| Crystal | Functional | Remark | Result |
|---|---|---|---|
| non-crystalline tin-germanium-antimony-sulfur (6 at.% Sn, 44 at.% Ge, 20 at.% Sb and 30 at.% S) | r2SCAN+rVV10 | a learned potential made the glass | dens. 4.721 g/cm3; modulus of elasticity 43.9 GPa; mean coordination 3.24; bond length averaged over all bonds 2.529 Å; formation energy per atom (E_form) -0.0530 eV/atom |
| amorphous Si69B31 oxynitride with 56% N | r2SCAN+rVV10 | a learned potential made the glass | dens. 2.542 g/cm3; modulus of elasticity 145 GPa; average cation CN 3.68; bond length averaged over all bonds 1.630 Å; formation energy per atom (E_form) -1.71 eV/atom |
| non-crystalline Zn18.8Ge9.6Sn9.2In2.4O60 | r2SCAN+rVV10 | a learned potential made the glass | dens. 5.703 g/cm3; modulus of elasticity 96.1 GPa; average cation CN 4.80; bond length averaged over all bonds 1.981 Å; formation energy per atom (E_form) -1.69 eV/atom |
| non-crystalline Si31.1B5.1O51.7N12.1 | r2SCAN+rVV10 | a learned potential made the glass | dens. 2.274 g/cm3; modulus of elasticity 82.1 GPa; average cation CN 3.81; bond length averaged over all bonds 1.621 Å; formation energy per atom (E_form) -2.47 eV/atom |
| amorphous W60B40 | r2SCAN | a learned potential made the glass | dens. 15.72 g/cm3; formation energy per atom (E_form) 0.0279 eV/atom |
| amorphous Zn65W20Si15 oxide | r2SCAN+rVV10 | a learned potential made the glass | dens. 5.560 g/cm3; modulus of elasticity 69.7 GPa; average cation CN 4.46; bond length averaged over all bonds 1.904 Å; formation energy per atom (E_form) -2.04 eV/atom |
| B-Al-O-N glass (cation ratio B:Al = 52:48, N/(N+O) = 0.3) | r2SCAN+rVV10 | a learned potential made the glass | dens. 2.533 g/cm3; modulus of elasticity 111 GPa; average cation CN 3.66; bond length averaged over all bonds 1.653 Å; formation energy per atom (E_form) -2.28 eV/atom |
| glassy SiBPO$_x$ (Si:B:P = 54:31:15) | r2SCAN+rVV10 | a learned potential made the glass | dens. 2.218 g/cm3; modulus of elasticity 49.2 GPa; average cation CN 3.74; bond length averaged over all bonds 1.544 Å; formation energy per atom (E_form) -2.72 eV/atom |
| non-crystalline germanium-tellurium-selenium (36 at.% Ge, 32 at.% Te and 32 at.% Se) | r2SCAN+rVV10 | a learned potential made the glass | dens. 4.832 g/cm3; modulus of elasticity 19.0 GPa; mean coordination 2.73; bond length averaged over all bonds 2.525 Å; formation energy per atom (E_form) -0.0659 eV/atom |
| non-crystalline germanium-tellurium-selenium (5 at.% Ge, 45 at.% Te and 50 at.% Se) | r2SCAN+rVV10 | a learned potential made the glass | dens. 5.017 g/cm3; modulus of elasticity 16.1 GPa; mean coordination 2.15; bond length averaged over all bonds 2.572 Å; formation energy per atom (E_form) 0.0583 eV/atom |
| amorphous Si50K29B14P7 oxide | r2SCAN+rVV10 | a learned potential made the glass | dens. 2.253 g/cm3; average cation CN 4.72; bond length averaged over all bonds 2.124 Å; formation energy per atom (E_form) -2.73 eV/atom |
| non-crystalline silicon-tellurium-selenium (17 at.% Si, 56 at.% Te and 27 at.% Se) | r2SCAN+rVV10 | a learned potential made the glass | dens. 4.685 g/cm3; modulus of elasticity 16.4 GPa; mean coordination 2.42; bond length averaged over all bonds 2.548 Å; formation energy per atom (E_form) -0.0829 eV/atom |
| amorphous Co71P17Nb12 | r2SCAN | a learned potential made the glass | dens. 8.288 g/cm3; mean coordination 12.1; bond length averaged over all bonds 2.549 Å; formation energy per atom (E_form) -0.138 eV/atom |
| amorphous Ge62Ta38 oxide | r2SCAN+rVV10 | a learned potential made the glass | dens. 5.311 g/cm3; modulus of elasticity 66.2 GPa; average cation CN 4.64; bond length averaged over all bonds 1.838 Å; formation energy per atom (E_form) -2.25 eV/atom |
| amorphous Ge13Si7S80 | a learned potential | - | dens. 2.077 g/cm3; atomic number density 33.75 atoms/nm³; mean coordination number ⟨r⟩ 2.406 |
| non-crystalline Hf27.7Si10.8O30.8N30.8 | r2SCAN+rVV10 | a learned potential made the glass | dens. 8.163 g/cm3; modulus of elasticity 154 GPa; average cation CN 5.38; bond length averaged over all bonds 2.050 Å; formation energy per atom (E_form) -2.48 eV/atom |
| non-crystalline B28.1Si8.3Al7.5O28N28 | r2SCAN+rVV10 | a learned potential made the glass | dens. 2.345 g/cm3; modulus of elasticity 103 GPa; average cation CN 3.36; bond length averaged over all bonds 1.570 Å; formation energy per atom (E_form) -1.79 eV/atom |
| non-crystalline Nb15.4Zr13.8Hf1.5O69.2 | r2SCAN+rVV10 | a learned potential made the glass | dens. 5.263 g/cm3; modulus of elasticity 110 GPa; average cation CN 6.26; bond length averaged over all bonds 2.066 Å; formation energy per atom (E_form) -3.23 eV/atom |
| non-crystalline Si17.9Y14.3Zr3.6O64.3 | r2SCAN+rVV10 | a learned potential made the glass | dens. 3.905 g/cm3; modulus of elasticity 96.0 GPa; average cation CN 5.22; bond length averaged over all bonds 2.026 Å; formation energy per atom (E_form) -3.40 eV/atom |
| amorphous Fe65Y20B15 | r2SCAN | a learned potential made the glass | dens. 6.270 g/cm3; bond length averaged over all bonds 2.695 Å; formation energy per atom (E_form) 0.0494 eV/atom |
| non-crystalline silicon-antimony-sulfur (13 at.% Si, 56 at.% Sb and 31 at.% S) | r2SCAN+rVV10 | a learned potential made the glass | dens. 4.510 g/cm3; modulus of elasticity 25.0 GPa; mean coordination 2.87; bond length averaged over all bonds 2.603 Å; formation energy per atom (E_form) -0.183 eV/atom |
| amorphous Zn31Si29In20W20 oxide | r2SCAN+rVV10 | a learned potential made the glass | dens. 5.054 g/cm3; modulus of elasticity 65.3 GPa; average cation CN 4.63; bond length averaged over all bonds 1.900 Å; formation energy per atom (E_form) -2.22 eV/atom |
| amorphous Co40Fe40B20 | r2SCAN | a learned potential made the glass | dens. 7.837 g/cm3; mean coordination 12.3; bond length averaged over all bonds 2.444 Å; formation energy per atom (E_form) 0.00192 eV/atom |
| non-crystalline Al18.3Si6.6Y6.6Ta5.1O63.4 | a learned potential | - | dens. 4.156 g/cm3; atomic number density 78.04 atoms/nm³; average cation coordination 4.931 |